Relaxed structures from a DFT study of these cases:
- an O vacancy with added F near the interface of Al2O3 on cation-terminated In0.5Ga0.5As(001)
- an O vacancy near the interface of Al2O3 on cation-terminated In0.5Ga0.5As(001)

They can include metastable forms and reference structures, such as a clean host or a free molecule. Learned potentials proposed many of the starting structures, and made any amorphous part.

A periodic cell (Al58As48FGa28H2In28O98, charge -1), relaxed in r2SCAN:
263
Lattice="11.849 0 0 0 11.7451 0 0.4268 0.5867 31.418" pbc="T T T"
In 0.484 0.137 0.035
In 6.548 5.623 0.017
Ga 9.112 3.149 0.104
O 7.844 10.558 0.111
Ga 2.647 3.338 0.237
In 11.484 6.57 0.272
In 6.15 0.068 0.448
Ga 2.926 9.187 0.841
Ga 8.979 9.263 0.812
As 4.394 4.751 1.521
As 7.662 1.817 1.658
As 10.269 4.718 1.677
As 7.544 7.467 1.747
As 1.687 1.679 1.824
As 1.575 7.482 1.831
As 10.547 10.785 1.853
As 4.436 10.645 2.006
In 0.057 3.22 3.131
In 5.934 3.273 3.076
Ga 9.035 0.364 3.215
Ga 3.125 6.096 3.193
Ga 8.895 6.084 3.248
In 6.01 8.97 3.275
In 0.083 9.129 3.293
Ga 3.017 0.358 3.392
As 1.703 4.643 4.635
As 7.648 10.544 4.623
As 4.472 1.805 4.722
As 10.317 1.835 4.719
As 7.532 4.633 4.696
As 4.353 7.602 4.739
As 10.312 7.583 4.674
As 1.691 10.552 4.785
In 6.045 0.245 6.133
In 0.105 6.13 6.117
Ga 8.969 9.078 6.132
In 11.898 0.309 6.168
Ga 3.048 3.223 6.161
Ga 8.93 3.228 6.186
In 5.988 6.138 6.176
Ga 3.033 9.086 6.226
As 7.597 1.728 7.647
As 1.679 1.758 7.632
As 4.392 4.676 7.649
As 10.332 4.687 7.618
As 1.659 7.602 7.645
As 7.594 7.632 7.621
As 10.313 10.546 7.618
As 4.426 10.559 7.64
Ga 3.039 0.278 9.091
Ga 8.963 0.259 9.104
In 5.995 3.204 9.112
In 11.912 3.208 9.109
Ga 3.028 6.137 9.099
Ga 8.971 6.16 9.075
In 5.994 9.077 9.122
In 11.895 9.074 9.1
As 1.647 10.556 10.545
As 4.394 1.738 10.573
As 10.33 1.718 10.58
As 1.647 4.705 10.568
As 7.609 4.7 10.552
As 4.402 7.572 10.574
As 10.326 7.585 10.583
As 7.601 10.541 10.579
In 6.033 0.303 12.043
Ga 3.012 3.227 12
Ga 8.974 3.231 12.017
Ga 2.985 9.04 11.972
Ga 8.944 9.041 12.033
In 11.918 0.25 12.081
In 6.025 6.139 12.08
In 11.919 6.139 12.104
As 4.373 10.502 13.359
As 1.633 1.822 13.485
As 7.616 1.816 13.499
As 4.396 4.645 13.49
As 10.294 10.482 13.5
As 10.341 4.633 13.562
As 1.649 7.647 13.558
As 7.631 7.587 13.572
Ga 3.05 12.018 14.749
Ga 8.971 0.287 14.902
Ga 3.031 6.108 14.939
In 5.972 9.141 14.9
In 5.948 3.188 15.028
In 11.913 3.206 15.133
Ga 8.99 6.067 15.07
In 11.781 8.99 15.079
As 1.585 10.703 16.203
As 4.481 1.453 16.334
As 7.428 10.776 16.31
As 4.49 7.546 16.367
As 10.354 1.56 16.518
As 7.625 4.542 16.536
As 1.757 4.699 16.502
As 10.346 7.436 16.679
Ga 2.883 9.032 17.375
Ga 8.733 9.126 17.499
Ga 3.071 2.892 17.649
In 6.397 6.442 17.816
Ga 8.855 2.804 18.022
In 0.422 0.464 18.059
O 1.492 7.99 18.101
In 6.046 0.393 18.324
In 0.458 6.175 18.314
O 7.36 8.169 18.394
O 1.619 2.107 18.587
O 7.819 1.497 18.937
O 4.347 3.289 18.947
H 9.629 3.704 19.019
O 2.817 9.985 19.041
O 8.735 10.19 19.103
O 3.402 5.984 19.484
Al 1.34 8.986 19.538
O 4.29 0.684 19.596
O 5.723 10.266 19.668
O 0.756 4.6 19.754
Al 4.597 4.788 19.792
O 6.086 5.794 19.794
Al 7.219 9.309 19.769
O 11.484 9.316 19.787
O 11.69 11.741 19.99
Al 1.178 2.935 20.085
Al 10.189 10.653 20.137
Al 4.002 10.77 20.152
O 11.706 6.888 20.398
Al 4.351 2.171 20.65
Al 8.006 1.456 20.768
O 11.489 2.486 20.813
O 6.258 2.159 20.924
O 2.192 8.236 20.887
Al 3.108 6.782 20.962
O 9.57 0.479 21.095
O 2.626 2.919 21.099
Al 0.458 5.492 21.233
O 7.184 8.205 21.191
Al 10.965 8.288 21.267
O 4.774 3.997 21.389
Al 6.205 6.699 21.356
O 9.571 9.492 21.354
O 8.571 3.081 21.5
Al 11.504 0.85 21.687
O 3.107 10.533 21.7
Al 10.312 3.266 21.942
Al 6.701 3.668 21.917
O 2.127 5.647 21.965
O 4.554 6.925 21.956
O 7.354 11.912 21.958
O 4.298 1.061 22.222
O 10.985 4.89 22.249
O 1.331 0.882 22.431
Al 3.09 4.082 22.443
O 6.94 5.428 22.356
O 9.874 7.35 22.43
Al 2.092 9.188 22.401
Al 8.499 8.541 22.484
O 12.126 8.953 22.482
Al 5.976 1.043 22.668
Al 8.988 11.513 22.812
O 10.853 11.417 22.991
Al 2.936 11.832 23.05
O 11.044 2.273 23.219
O 6.523 2.69 23.373
Al 10.317 6.048 23.503
O 1.642 3.744 23.606
O 2.904 8.142 23.601
O 4.182 4.78 23.684
O 8.614 9.954 23.652
Al 11.755 10.164 23.747
Al 1.168 2.024 23.804
Al 3.816 6.603 23.802
O 7.622 7.694 23.835
O 1.671 10.384 23.913
O 8.868 1.184 23.962
Al 7.319 5.986 24.029
O 8.986 5.166 24.221
F 3.952 10.629 24.249
O 6.221 0.483 24.427
O 2.816 1.321 24.425
O 11.822 6.376 24.415
Al 7.365 1.8 24.619
Al 1.232 5.107 24.713
O 5.319 6.804 24.715
Al 10.366 1.691 24.885
Al 2.689 9.288 24.98
Al 8.262 8.943 25.096
O 12.134 1.504 25.245
Al 5.074 4.699 25.226
O 2.675 5.945 25.244
O 11.058 9.562 25.237
O 6.843 4.801 25.254
O 6.469 9.559 25.425
O 9.54 7.549 25.485
Al 8.584 4.158 25.704
Al 11.596 7.828 25.661
O 10.281 3.373 25.761
Al 3.731 1.501 25.916
Al 5.506 8.16 25.857
Al 6.066 11.222 25.862
O 4.663 3.07 25.977
O 7.871 2.542 26.088
O 1.438 8.468 26.081
O 3.878 8.785 26.203
O 9.799 0.509 26.276
O 1.073 4.335 26.311
O 4.619 11.87 26.634
O 8.691 9.681 26.708
Al 10.356 10.516 26.699
Al 0.783 1.091 26.847
O 4.585 5.402 26.903
Al 2.671 5.151 26.999
Al 9.484 6.687 27.01
O 11.256 6.678 27.026
Al 11.455 3.688 27.073
O 6.649 7.475 27.078
O 12.146 11.213 27.054
O 2.432 1.536 27.167
O 8.835 5.064 27.241
O 6.986 12.055 27.215
Al 8.499 1.272 27.358
Al 2.688 8.163 27.489
Al 4.906 3.719 27.728
O 11.589 2.108 27.882
O 1.985 6.526 27.927
Al 7.72 8.819 28.036
Al 5.65 6.365 28.118
O 3.147 3.873 28.217
O 10.909 9.471 28.224
O 6.346 4.646 28.448
Al 12.194 6.254 28.424
O 4.226 7.6 28.402
Al 5.451 12.198 28.355
O 4.96 2.171 28.506
O 8.886 2.678 28.536
O 8.961 7.456 28.451
O 6.186 9.706 28.51
O 2.039 9.588 28.648
Al 0.433 10.459 28.61
Al 8.09 4.245 28.698
O 11.784 4.548 28.666
Al 3.123 2.022 28.784
O 9.244 12.056 28.829
Al 10.543 1.46 29.209
O 3.759 11.978 29.201
Al 5.248 8.58 29.44
Al 10.078 8.476 29.457
O 8.536 9.489 29.527
O 11.52 7.199 29.681
Al 3.08 10.516 29.749
O 11.776 11.818 29.704
O 6.223 7.113 29.758
Al 8.06 11.13 29.751
O 6.542 12.072 29.828
O 1.752 2.197 29.94
Al 0.642 3.582 30.006
O 8.361 4.757 30.432
O 10.908 2.716 30.569
O 4.225 9.415 30.585
H 4.132 3.303 30.692
O 1.479 4.704 31.072
O 10.497 8.777 31.204
O 2.154 10.79 31.229

A periodic cell (Al58As48FGa28H2In28O98, net moment 1 μB), relaxed in r2SCAN:
263
Lattice="11.849 0 0 0 11.7451 0 0.4268 0.5867 31.418" pbc="T T T"
Ga 9.086 3.124 0.045
In 0.545 0.125 0.072
O 7.927 10.595 0.112
Ga 2.647 3.372 0.21
In 11.484 6.553 0.234
In 6.193 0.028 0.528
Ga 9.014 9.274 0.821
Ga 2.976 9.176 0.857
As 4.415 4.765 1.501
As 10.266 4.699 1.638
As 7.691 1.819 1.667
As 7.565 7.476 1.737
As 1.74 1.699 1.825
As 1.595 7.461 1.8
As 10.59 10.786 1.861
As 4.46 10.624 2.058
In 0.07 3.227 3.101
In 5.955 3.286 3.055
Ga 9.072 0.37 3.214
Ga 3.141 6.09 3.179
Ga 8.918 6.078 3.222
In 6.044 8.947 3.3
In 0.128 9.112 3.278
Ga 3.044 0.366 3.407
As 1.723 4.637 4.618
As 7.681 10.544 4.618
As 4.505 1.818 4.717
As 10.352 1.842 4.712
As 7.558 4.635 4.682
As 4.367 7.587 4.742
As 10.337 7.58 4.652
As 1.714 10.546 4.781
In 6.079 0.249 6.121
In 0.133 6.131 6.096
Ga 9.001 9.076 6.122
In 11.923 0.306 6.159
Ga 3.07 3.225 6.154
Ga 8.957 3.233 6.176
In 6.013 6.13 6.17
Ga 3.059 9.084 6.226
As 7.625 1.732 7.637
As 1.704 1.756 7.619
As 4.413 4.675 7.642
As 10.364 4.695 7.6
As 1.676 7.6 7.637
As 7.621 7.63 7.605
As 10.338 10.549 7.611
As 4.453 10.568 7.625
Ga 3.067 0.282 9.086
Ga 8.991 0.264 9.101
In 6.019 3.202 9.106
In 11.938 3.211 9.095
Ga 3.05 6.137 9.094
Ga 9.006 6.165 9.063
In 6.021 9.079 9.104
In 11.914 9.072 9.096
As 7.649 4.698 10.523
As 1.67 10.56 10.526
As 4.413 1.746 10.57
As 10.355 1.732 10.57
As 1.671 4.702 10.56
As 4.423 7.581 10.55
As 10.341 7.595 10.583
As 7.619 10.547 10.561
In 6.059 0.306 12.038
Ga 3.038 3.237 12.013
Ga 8.999 3.239 12.02
In 6.08 6.155 12.036
Ga 3.005 9.044 11.959
Ga 8.953 9.056 12.043
In 11.95 0.259 12.068
In 11.944 6.137 12.095
As 4.399 10.502 13.339
As 4.475 4.658 13.45
As 1.65 1.828 13.493
As 7.63 1.824 13.489
As 1.654 7.671 13.533
As 10.311 10.512 13.481
As 10.338 4.67 13.558
As 7.623 7.609 13.565
Ga 3.07 11.993 14.747
Ga 8.981 0.3 14.913
Ga 3.136 6.18 14.854
In 5.978 9.16 14.932
In 5.985 3.196 15.052
In 11.839 3.165 15.121
Ga 9.02 6.136 15.102
In 11.733 8.966 15.079
As 1.58 10.679 16.162
As 4.548 1.382 16.326
As 1.942 4.559 16.26
As 7.455 10.785 16.328
As 4.445 7.614 16.411
As 7.681 4.527 16.54
As 10.357 1.532 16.56
As 10.389 7.433 16.717
Ga 2.844 9.133 17.509
Ga 8.762 9.095 17.498
Ga 3.139 2.812 17.629
In 6.401 6.424 17.741
In 0.513 0.42 18.039
Ga 8.859 2.727 18.111
O 1.503 7.983 18.184
In 1.438 5.941 18.317
O 7.329 8.168 18.323
In 6.088 0.367 18.384
O 1.551 2.202 18.487
O 4.413 3.397 18.837
O 7.892 1.356 18.994
H 9.552 3.674 19.112
O 2.729 10.092 19.11
O 8.732 10.092 19.177
O 3.204 6.033 19.587
O 5.688 10.235 19.632
O 4.359 0.728 19.7
O 0.535 4.731 19.726
O 5.941 5.935 19.715
Al 7.169 9.258 19.723
Al 4.505 4.863 19.785
Al 1.213 8.725 19.757
O 11.396 9.334 19.855
O 11.684 11.764 19.939
Al 1.072 3.064 19.977
Al 10.18 10.668 20.119
Al 3.996 10.793 20.173
Al 4.525 2.296 20.604
O 0.28 7.196 20.64
O 6.342 2.226 20.834
O 11.45 2.537 20.798
O 2.569 3.242 20.795
Al 7.943 1.4 20.876
O 2.504 8.452 20.975
O 9.623 0.515 21.09
O 7.256 8.152 21.146
Al 3.052 6.821 21.175
O 4.859 4.066 21.303
Al 0.481 5.593 21.277
Al 6.202 6.659 21.339
Al 11.073 8.441 21.445
Al 11.495 0.877 21.581
O 8.553 3.03 21.623
O 9.624 9.697 21.59
O 3.222 10.832 21.835
Al 6.697 3.621 21.934
Al 10.288 3.302 21.95
O 4.581 6.8 21.988
O 7.431 11.693 21.98
O 2.074 5.676 22.107
O 10.927 4.955 22.181
O 3.96 1.928 22.293
O 1.275 1.025 22.37
Al 3.206 3.724 22.429
O 6.952 5.417 22.358
O 9.952 7.425 22.438
Al 8.504 8.492 22.45
O 0.464 9.162 22.504
Al 2.321 9.346 22.522
F 5.477 9.785 22.739
Al 9.2 11.399 22.689
Al 2.954 0.602 22.78
O 10.995 11.46 23.029
O 11.012 2.376 23.274
Al 6.676 10.783 23.308
O 6.431 2.853 23.544
Al 10.254 6.027 23.487
O 1.676 3.663 23.592
O 2.978 8.041 23.599
O 4.224 4.593 23.676
O 8.325 10.007 23.661
O 8.902 1.068 23.836
Al 0.979 2.063 23.806
Al 3.9 6.408 23.843
O 7.717 7.67 23.824
Al 11.946 10.26 23.864
Al 7.139 6.018 24.09
O 1.874 10.249 24.166
O 8.921 5.203 24.258
Al 7.356 1.635 24.405
O 11.757 6.361 24.4
O 2.793 1.127 24.466
Al 1.24 5.103 24.61
O 5.435 6.877 24.572
O 6.38 11.932 24.608
Al 5.405 3.8 24.694
Al 10.277 1.675 24.897
Al 2.458 8.834 25.083
Al 8.219 8.852 25.144
O 12.06 1.423 25.237
O 2.664 5.943 25.176
O 11.003 9.553 25.186
O 6.767 4.752 25.292
O 6.397 9.498 25.385
O 9.504 7.57 25.579
Al 8.504 4.104 25.678
Al 11.435 7.747 25.689
O 10.224 3.338 25.797
Al 5.431 8.081 25.838
O 7.859 2.413 25.895
Al 3.703 1.298 25.954
O 4.683 2.837 25.97
O 1.038 4.329 26.223
O 1.255 8.297 26.224
O 3.774 8.643 26.222
Al 6.193 11.08 26.21
O 9.733 12.223 26.263
O 8.587 9.708 26.692
Al 10.302 10.504 26.682
O 4.652 11.747 26.714
Al 0.755 1.025 26.824
Al 2.668 5.134 26.93
Al 11.46 3.666 27.043
O 4.469 5.437 27.017
O 11.158 6.537 27.029
O 12.087 11.157 27.038
Al 9.4 6.608 27.053
O 6.588 7.455 27.072
O 2.405 1.392 27.177
O 8.695 5.034 27.224
Al 8.484 1.33 27.352
O 7.009 12.078 27.427
Al 2.647 8.085 27.628
Al 4.837 3.751 27.66
O 11.58 2.064 27.857
O 1.948 6.449 27.954
O 3.039 3.772 28.106
Al 5.553 6.351 28.13
Al 7.656 8.782 28.05
O 10.844 9.443 28.198
O 6.101 9.718 28.34
Al 12.147 6.196 28.409
O 4.92 2.207 28.518
O 8.65 2.702 28.487
O 6.241 4.668 28.515
O 8.904 7.448 28.465
O 4.163 7.616 28.511
Al 5.428 12.252 28.477
Al 0.41 10.384 28.582
Al 7.959 4.261 28.7
O 11.765 4.491 28.654
O 2.019 9.556 28.685
Al 3.08 2.02 28.759
O 9.308 12.104 28.858
Al 10.702 1.337 29.244
O 3.732 12.002 29.255
Al 5.244 8.634 29.416
Al 10.023 8.469 29.45
O 8.462 9.519 29.5
O 11.482 7.182 29.649
O 6.264 7.205 29.726
O 11.866 11.737 29.713
Al 3.06 10.527 29.775
Al 8.097 11.194 29.753
O 6.511 12.014 29.925
O 1.726 2.18 29.95
Al 0.632 3.571 30.006
O 8.334 4.777 30.425
O 10.901 2.672 30.54
H 4.107 3.383 30.622
O 4.27 9.479 30.588
O 1.453 4.706 31.071
O 10.484 8.779 31.175
O 2.171 10.764 31.279
In 6.971 6.249 31.396

A periodic cell (Al58As48FGa28H2In28O98, net moment 1 μB), relaxed in r2SCAN:
263
Lattice="11.849 0 0 0 11.7451 0 0.4268 0.5867 31.418" pbc="T T T"
In 0.419 0.136 0.016
In 6.523 5.543 0.035
O 7.622 10.41 0.043
Ga 9.089 3.11 0.118
Ga 2.591 3.328 0.219
In 11.58 6.431 0.265
In 6.122 0.08 0.426
Ga 8.899 9.179 0.588
Ga 2.924 9.235 0.853
As 4.357 4.712 1.526
As 7.642 1.79 1.67
As 10.257 4.679 1.686
As 7.535 7.417 1.706
As 10.435 10.734 1.74
As 1.66 1.659 1.805
As 1.599 7.482 1.814
As 4.433 10.671 2.032
In 0.041 3.192 3.132
In 5.909 3.248 3.077
Ga 9.022 0.324 3.188
Ga 3.124 6.097 3.191
Ga 8.886 6.07 3.229
In 6.019 8.948 3.223
In 11.869 9.127 3.195
Ga 2.986 0.354 3.395
As 1.692 4.634 4.622
As 10.301 7.58 4.644
As 7.633 10.52 4.608
As 4.443 1.797 4.728
As 10.301 1.8 4.704
As 7.522 4.616 4.681
As 4.361 7.601 4.721
As 1.639 10.521 4.738
In 6.033 0.228 6.116
In 0.091 6.127 6.094
Ga 8.96 9.066 6.121
In 11.887 0.288 6.155
Ga 3.031 3.224 6.166
Ga 8.919 3.208 6.172
In 5.983 6.129 6.162
Ga 3.009 9.078 6.192
As 1.665 1.742 7.62
As 7.586 1.711 7.634
As 4.385 4.677 7.642
As 10.322 4.681 7.597
As 1.649 7.592 7.627
As 7.589 7.618 7.61
As 4.403 10.55 7.616
As 10.302 10.537 7.612
Ga 3.032 0.271 9.089
Ga 8.957 0.251 9.106
In 5.992 3.199 9.102
In 11.904 3.204 9.095
Ga 3.022 6.138 9.1
Ga 8.967 6.15 9.074
In 5.981 9.072 9.104
In 11.891 9.068 9.092
As 7.605 4.691 10.546
As 1.643 10.548 10.539
As 4.39 1.738 10.563
As 10.326 1.719 10.572
As 1.64 4.699 10.557
As 4.399 7.574 10.568
As 10.323 7.583 10.575
As 7.59 10.529 10.568
In 6.033 0.302 12.039
Ga 3.014 3.23 12.003
Ga 8.974 3.23 12.023
Ga 2.984 9.04 11.982
Ga 8.939 9.038 12.039
In 11.92 0.253 12.08
In 6.029 6.141 12.08
In 11.92 6.14 12.102
As 4.379 10.505 13.357
As 1.636 1.826 13.481
As 7.613 1.814 13.495
As 4.398 4.651 13.487
As 10.295 10.485 13.494
As 10.338 4.643 13.558
As 1.648 7.644 13.557
As 7.636 7.582 13.578
Ga 3.061 0.279 14.756
Ga 8.98 0.296 14.907
In 5.975 9.141 14.909
In 5.955 3.196 15.036
Ga 3.041 6.117 14.951
In 11.92 3.225 15.129
Ga 9 6.068 15.099
In 11.772 8.984 15.084
As 1.582 10.708 16.184
As 4.495 1.455 16.337
As 7.453 10.764 16.311
As 4.491 7.556 16.379
As 10.361 1.587 16.505
As 1.777 4.694 16.503
As 7.631 4.537 16.551
As 10.374 7.425 16.703
Ga 2.883 9.054 17.378
Ga 8.747 9.104 17.518
Ga 3.1 2.896 17.678
In 6.398 6.435 17.833
In 0.439 0.495 18.025
Ga 8.868 2.79 18.05
O 1.501 8.024 18.13
In 6.104 0.393 18.324
In 0.565 6.175 18.365
O 7.353 8.171 18.393
O 1.634 2.123 18.604
O 7.896 1.433 18.944
O 4.373 3.337 18.942
O 2.82 10.032 19.024
H 9.616 3.701 19.056
O 8.755 10.148 19.133
O 3.386 6.007 19.513
O 4.372 0.72 19.6
Al 1.369 9.008 19.581
O 5.726 10.261 19.663
O 0.774 4.608 19.8
Al 4.601 4.824 19.814
O 6.092 5.827 19.816
Al 7.216 9.297 19.78
O 11.512 9.352 19.842
O 11.667 11.787 19.939
Al 1.205 2.936 20.118
Al 10.202 10.669 20.127
Al 4.014 10.802 20.118
O 11.793 6.954 20.456
Al 4.52 2.207 20.673
Al 7.986 1.502 20.805
O 6.364 2.353 20.798
O 11.485 2.529 20.826
O 2.292 8.299 20.909
Al 3.127 6.796 21.013
O 9.597 0.523 21.111
O 2.663 2.858 21.132
O 7.239 8.214 21.21
Al 0.462 5.517 21.271
Al 11.031 8.358 21.342
O 4.753 4.02 21.403
Al 6.227 6.722 21.388
O 9.618 9.608 21.451
Al 11.45 0.873 21.631
O 8.584 3.097 21.61
O 3.001 10.671 21.64
Al 6.736 3.699 21.939
O 7.375 11.877 21.899
Al 10.32 3.303 21.973
O 2.13 5.646 21.978
O 4.578 6.89 21.984
O 4.47 1.007 22.197
O 10.958 4.933 22.256
O 1.264 0.965 22.381
Al 3.078 4.092 22.424
O 6.927 5.468 22.424
Al 2.197 9.233 22.432
O 9.918 7.42 22.453
Al 8.523 8.585 22.528
O 0.379 9.04 22.52
Al 5.852 11.766 22.741
F 5.302 10.178 22.812
Al 9.075 11.458 22.763
Al 2.874 12.097 22.774
O 10.932 11.444 23.006
O 11.051 2.328 23.253
O 6.427 2.947 23.542
Al 10.267 6.072 23.515
O 1.629 3.769 23.605
O 2.931 8.074 23.594
O 4.202 4.716 23.698
O 8.597 10.007 23.706
Al 1.068 2.083 23.791
Al 11.881 10.236 23.803
O 8.887 1.169 23.858
Al 3.915 6.535 23.899
O 7.707 7.743 23.889
O 1.873 10.346 24.025
Al 7.174 6.098 24.141
O 2.835 1.302 24.321
O 8.931 5.243 24.281
Al 7.372 1.758 24.441
O 11.784 6.406 24.413
O 6.252 12.159 24.437
O 5.441 6.962 24.648
Al 5.409 3.922 24.688
Al 1.214 5.154 24.706
Al 10.332 1.686 24.882
Al 2.491 8.977 25.046
O 12.117 1.461 25.23
O 2.671 5.987 25.215
Al 8.263 8.98 25.151
O 11.084 9.586 25.225
O 6.787 4.817 25.326
O 6.466 9.59 25.524
O 9.558 7.597 25.592
O 10.253 3.358 25.749
Al 8.541 4.14 25.683
Al 11.485 7.809 25.705
Al 3.664 1.431 25.882
O 4.662 2.951 25.937
Al 5.493 8.183 25.908
Al 6.102 11.242 25.943
O 7.847 2.475 25.962
O 9.762 0.491 26.241
O 1.328 8.373 26.194
O 3.817 8.786 26.171
O 1.047 4.374 26.288
O 4.577 11.823 26.581
Al 10.366 10.511 26.71
O 8.705 9.696 26.774
Al 0.728 1.088 26.852
Al 2.718 5.216 26.955
Al 9.49 6.609 27.046
O 11.249 6.571 27.028
O 2.387 1.508 27.121
Al 11.438 3.698 27.053
O 4.52 5.528 27.066
O 12.109 11.211 27.066
O 8.806 5.012 27.242
O 6.66 7.547 27.165
Al 8.466 1.257 27.327
O 6.923 12.093 27.268
Al 4.874 3.826 27.645
Al 2.699 8.2 27.598
O 11.529 2.099 27.868
O 2.036 6.543 27.97
O 3.073 3.857 28.114
Al 7.863 8.746 28.124
Al 5.638 6.396 28.161
O 10.981 9.379 28.19
Al 5.406 0.597 28.375
Al 0.391 6.201 28.399
O 4.281 7.821 28.434
O 4.906 2.272 28.454
O 8.852 2.643 28.501
O 6.347 4.658 28.456
O 9.025 7.377 28.51
Al 0.425 10.45 28.618
Al 3.072 2.094 28.722
Al 8.058 4.212 28.701
O 11.766 4.519 28.66
O 2.049 9.632 28.674
O 6.485 9.765 28.803
O 9.145 11.996 28.803
Al 10.446 1.422 29.182
O 3.74 12.037 29.163
Al 10.215 8.394 29.48
Al 5.341 8.649 29.54
O 8.752 9.45 29.61
Al 7.859 10.989 29.641
O 11.613 7.142 29.68
O 11.719 11.802 29.689
O 6.19 7.103 29.82
Al 3.096 10.576 29.758
O 6.485 12.19 29.815
O 1.719 2.204 29.918
Al 0.581 3.557 30
O 8.339 4.704 30.444
O 10.855 2.678 30.558
H 4.075 3.369 30.634
O 4.275 9.523 30.614
O 1.407 4.699 31.078
O 10.607 8.677 31.243
O 2.158 10.836 31.232
